Simulation summary

[DD-RSH-CAM] CaF2 in Fm-3m, Li atom occupying a Ca lattice site (remark: this charge state isn't settled): shortest Li–F bond length, q = +2 = 1.87 Å, magnitude of the Li displacement from its lattice site for defect charge +2 = 0.96 Å